Calculated properties

ilmenite-type LiNbO3 [R-3], -2.25% biaxial strain in the (0001) plane, other dimensions held by GGA-PBEsol -> mean distance to the closest neighbouring atom 1.914 Å, shortest bond length from Li to its first coordination sphere 2.072 Å, longest center-to-vertex distance in the Li coordination polyhedron 2.189 Å
tetragonal Hf1 O6 Ru1 Sr2 [No. 87], under uniaxial strain of +2.4% in the [110] direction, other dimensions fixed by revPBE -> magnetization M 0.20 μB per atom
tetragonal Hg3 S2 Te1 [No. 119] by HSE03 -> calculated band-gap energy 0.00 eV
monoclinic Ge2 K2 Se5 [No. 11] by GGA-PBE -> shortest bond length from Ge to its first coordination sphere 2.303 Å, longest center-to-vertex distance in the Ge coordination polyhedron 2.425 Å
orthorhombic Al5 Ta3 [No. 47] by r²SCAN -> longest center-to-vertex distance in the Al coordination polyhedron 2.994 Å
trigonal Al2 Cu1 [No. 164], under biaxial strain of +2% in the (0001) plane, other dimensions fixed by r²SCAN -> lowest Γ-point phonon frequency excluding acoustic modes (imaginary reported as negative) 151.3 cm-1
cubic Ca1 K1 Nb1 O6 W1 [No. 216], 2.5 GPa by r²SCAN -> average volume per atom 12.3 Å³/atom
ThCr2Si2-type BaRu2As2 by GGA-PBEsol -> electronic density of states near the Fermi level (within about 0.2 eV) 0.361 states/eV per atom